| formula | functional | remark | log10 of the forward rate constant in s⁻¹ (200 °C) | log10 of the forward rate constant in s⁻¹ (300 °C) | log10 of the forward rate constant in s⁻¹ (400 °C) | log10 of the backward rate constant in s⁻¹ (300 °C, per site at unit coverages) |
|---|---|---|---|---|---|---|
| dissociation of Ta(NH$_{3}$)F$_{3}$* into Ta(NH$_{2}$)F$_{3}$* and H* on N-terminated ε-TaN(10$\bar{1}$1) | harmonic transition-state theory on r²SCAN+rVV10//rev-vdW-DF2 | the same calculation in rev-vdW-DF2 missed its lab check on barriers | 5.9 | 7.1 | 8.0 | -7.8 |